Calculated properties

transition-state theory on HSE06-D3(BJ)//r²SCAN+rVV10 with a ωB97M-V cluster correction run on strained Si(001)-2x1:H (+1.5% in-plane, negative for compression), reaction H* + H* → H2(g) (recombinative desorption) at the two atoms of one dimer (Si-H and Si-H), 2.44 nm² cell (remark: r2SCAN+rVV10 missed its lab check on barriers) finished: log₁₀ of the first-order rate constant for barrier crossing at 400 °C, in s⁻¹ = -7.5, log₁₀ of the first-order rate constant for barrier crossing at 600 °C, in s⁻¹ = -2.7, log₁₀ of the first-order rate constant for barrier crossing at 800 °C, in s⁻¹ = 0.4, log₁₀ of the first-order rate constant for barrier crossing at 1000 °C, in s⁻¹ = 2.4
r²SCAN-D4//PBE0-D3(BJ) run on gas-phase reaction Te(OH)2 → Te(OH) + OH (remark: not checked against measurements) finished: bond dissociation enthalpy, ΔH_298 = 277.8 kJ/mol
DFT (LDA) run on Y-doped, O-deficient tetragonal ZrO2 (P42/nmc) with Y on 6.25% of cation sites and compensating vacancies on 1.56% of O sites, clamped to the polar phase's (111) plane at -1% biaxial strain, in its own lowest orientation, one quasi-random Zr30Y2O63 cell (remark: the same calculation in r2SCAN+rVV10 missed its lab check) finished: total energy relative to the ferroelectric orthorhombic (Pca2_1) film = -25.7 meV per formula unit
DD-RSH-CAM run on ZrSiO4 (space group I41/amd), Sc on Zr's site (remark: less sure for a partly filled d or f shell; this method missed its lab check) finished: E(+/-) - E_VBM = 1.61 eV, E_CBM - E(+/-) = 6.37 eV
r²SCAN+rVV10 run on monoclinic P21/c Hf0.5Zr0.5O2 with 3.12% cation-site Sr doping and 1.56% of O sites vacant for charge compensation, clamped to the polar phase's (111) plane at -1% biaxial strain, in its own lowest orientation, one quasi-random Zr16Hf15SrO63 cell (remark: the monoclinic phase is strongly distorted) finished: ECN of Sr = 6.2, mean bond length around Sr = 2.416 Å, ECN of Hf = 6.2, mean bond length around Hf = 2.107 Å, ECN of Zr = 6.2, mean bond length around Zr = 2.130 Å
harmonic transition-state theory on RPBE//rev-vdW-DF2 run on reaction MoCp2* → Mo(cyclo[CCHCHCHCH])(Cp)* + H* on Si-terminated Mo3Si(110) finished: log10 of the rate constant of the forward reaction in s⁻¹ at 200 °C = 12.4, log10 of the rate constant of the forward reaction in s⁻¹ at 300 °C = 12.6, log10 of the rate constant of the forward reaction in s⁻¹ at 400 °C = 12.8, log10 of the reverse rate coefficient in s⁻¹ per surface site at 300 °C, for unit coverages of the reacting species = 5.2
r²SCAN+rVV10 run on bare (100) face of TiN, tricarbonyl(trimethylenemethane)ruthenium adsorbed on a full inhibitor layer of trimethoxy(propyl)silane (bound by Si(nPr)(OMe)3 → SiC5H13O2* + CH3O*; 1.7 per nm²), less one molecule per cell,, 1.78 nm² cell (remark: not checked against measurements) finished: adsorption energy for molecular (undissociated) adsorption, negative if favorable = -1.69 eV
a collision-limit estimate on PBE0-D3(BJ) run on gas-phase reaction WCl5Br → WCl5 + Br (remark: not checked against measurements; spin-orbit coupling is treated only roughly) finished: maximum possible log10 k∞ at 200 °C, k∞ in s⁻¹ = 0.8, maximum possible log10 k∞ at 300 °C, k∞ in s⁻¹ = 3.6, maximum possible log10 k∞ at 400 °C, k∞ in s⁻¹ = 5.5
DFT-r2SCAN run on amorphous indium gallium zinc oxide with an atomic ratio of In:Ga:Zn = 1:2:1, O atom (bonded to 4 In; 3.60 Å from the defect) at interstitial H (charge +1; as a hydroxyl; nearest metals Ga at 2.4 Å, Zn at 2.7 Å, In at 2.7 Å, Ga at 2.8 Å and In at 3.0 Å) (remark: not checked against measurements; a learned potential made the glass; without the cell's charged background, about 0.2 eV higher per unit of positive charge; with the core hole its sign may differ) finished: initial-state chemical shift of the O 1s binding energy from its mean in the defect-free film = -0.04 eV, O 1s BE shift (initial state only, same atom, defective minus pristine) = 0.06 eV
LC-ωPBE-D3(BJ)/SMD//B3LYP-D4 run on reaction H2O + Zr(OH)3(OSi(OH)3) → Si(OH)4 + Zr(OH)4 in aqueous solution, undissociated molecules at 1 mol/L in pure water, no explicit solvent (remark: checked against only a few measurements) finished: Gibbs free energy change for the reaction at 25 °C = 14.9 kJ/mol
DFT-PBEsol run on Ca3Sn2O7 in the Ruddlesden-Popper structure, stress-free, space group Cmc21, the ideal Ruddlesden-Popper cell's axes a ≤ b (remark: not checked against measurements) finished: average cation–anion–cation bond angle between linked octahedra = 145.7 °, maximum absolute deviation of the lattice angles α, β, γ from 90° = 1.8 °
rev-vdW-DF2//r²SCAN+rVV10 run on amorphous SiO2 with 4.1 OH per nm², reaction [C5H12O2Si]H* + RuO4 → [C5H12O2Si]ORuO2(OH)* at a full inhibitor layer of trimethoxy(propyl)silane (bound by Si(nPr)(OMe)3 + H* → SiC5H13O2* + CH4O; 2.8 per nm²), 1.45 nm² cell (remark: not checked against measurements; an unconfirmed saddle; one patch of a glass that a learned potential made; the slab has a lower form) finished: ETS − E(separated reactants) = 0.55 eV, activation barrier from the adsorbed state = 0.85 eV
r²SCAN+rVV10 run on antipolar Pbca-Hf0.5Zr0.5O2 with 3.12% of the host cations replaced by magnesium and 1.56% of the oxygen sites left vacant to compensate, clamped to the polar phase's (111) plane at +1% biaxial strain, in its own lowest orientation, one quasi-random Zr16Hf15MgO63 cell (remark: not checked against measurements) finished: total energy relative to the ferroelectric orthorhombic (Pca2_1) film = -7.2 meV per formula unit
PBE0-D3(BJ)//ωB97X-D3(BJ) run on capture of a free electron by vapor-phase CuCl(NH3) with dissociation to CuCl⁻ + NH3 (remark: not checked against measurements) finished: thermochemical onset at 0 K = 0.39 eV
DFT-r2SCAN run on amorphous indium gallium zinc oxide with an atomic ratio of In:Ga:Zn = 5:1:3, In atom (bonded to 6 O; 3.53 Å from the defect) at an O vacancy (charge 0; the missing O was bonded to 3 In and 1 Zn; nearest metals In at 1.7 Å, In at 1.9 Å, Zn at 2.2 Å, In at 2.7 Å and In at 3.5 Å) (remark: not checked against measurements; a learned potential made the glass; with the core hole its sign may differ) finished: initial-state chemical shift of the In 1s binding energy from its mean in the defect-free film = -0.01 eV, In 1s BE shift (initial state only, same atom, defective minus pristine) = 0.02 eV
PBE0-D3(BJ)//ωB97X-D3(BJ) run on gaseous OCH3, name: methoxy radical (remark: not checked against measurements) finished: vertical ionization potential = 10.69 eV, first adiabatic ionization energy (cation relaxes to a rearranged structure) = 7.37 eV, EA_vert = 1.17 eV, vertical detachment energy (VDE) of the anion = 1.49 eV